Simulation summary

BaAuZn2Ga (space group I4mm); r2SCAN; average DOS within approximately ±0.2 eV of the Fermi level 0.503 states/eV per atom; G_Hill 15.56 GPa; E_Hill 42.97 GPa; single-crystal elastic constant C11 107.2 GPa; single-crystal elastic constant C12 21.19 GPa; single-crystal elastic constant C13 51.61 GPa
V3Se2Te4 (space group P3m1), spins ferromagnetic; LDA; average DOS within approximately ±0.2 eV of the Fermi level 0.713 states/eV per atom; spin polarisation in the vicinity of the Fermi level -17.14 %; highest spin moment of any atom 0.738 Bohr magnetons
rhombohedral In2RuAlO6 (space group R-3); PBEsol; average DOS within approximately ±0.2 eV of the Fermi level 0.404 states/eV per atom; spin polarisation in the vicinity of the Fermi level -95.04 %; highest spin moment of any atom 0.763 Bohr magnetons
Co2Ni7 (space group P-31m); r2SCAN; average DOS within approximately ±0.2 eV of the Fermi level 0.967 states/eV per atom; spin polarisation in the vicinity of the Fermi level -71.83 %; highest spin moment of any atom 1.966 Bohr magnetons
tetragonal NbAg3 (space group P4/nmm), on the lattice of HfAg3; r2SCAN; average DOS within approximately ±0.2 eV of the Fermi level 0.488 states/eV per atom
tetragonal Lu4FeMg3 (space group P4/mmm); GAM (remark: doubtful: it relaxed to a cell whose proportions differ from the given one's by over 8%); average DOS within approximately ±0.2 eV of the Fermi level 0.806 states/eV per atom
CrRh (space group Pm-3m); r2SCAN+SOC; average DOS within approximately ±0.2 eV of the Fermi level 1.057 states/eV per atom; highest spin moment of any atom 2.991 Bohr magnetons; largest magnitude of the atomic orbital moment μL 0.023 Bohr magnetons; ΔE (vs. Pmma phase) -125.1 meV atom⁻¹
alpha-NbPd3; r2SCAN; average DOS within approximately ±0.2 eV of the Fermi level 0.455 states/eV per atom; average electron speed at the Fermi level 4.731 10⁵ m/s
Fe4InGaN2 (space group P-6m2); LDA; average DOS within approximately ±0.2 eV of the Fermi level 0.977 states/eV per atom; spin polarisation in the vicinity of the Fermi level -22.61 %; highest spin moment of any atom 0.131 Bohr magnetons
RbAg3Cl6 (space group Cmmm); PBEsol; average DOS within approximately ±0.2 eV of the Fermi level 0.366 states/eV per atom
monoclinic ZrMoSe4 (space group Cm), on the lattice of TiMoSe4; r2SCAN+D3(BJ); average DOS within approximately ±0.2 eV of the Fermi level 0.408 states/eV per atom
trigonal ZrSnSe2Te2 (space group P-3m1); v2-sregTM; average DOS within approximately ±0.2 eV of the Fermi level 0.264 states/eV per atom